Mg-Sc-Al compound Mg3Sc4Al [P4/mmm] by DFT-PBEsol → bulk modulus B 57 GPa